Simulation summary

compound  system  theory  remark  C_Q(¹⁷O) [MHz]
InGaZnO4 (amorphous, quench rate = 3 K/ps)  O atom (bonded to 2 In and 1 Ga at 1.81 to 2.20 Å), quenched, defect-free, sample ID 4  LAK on r2SCAN geometries  such values missed their lab check; a learned potential made the glass  3.46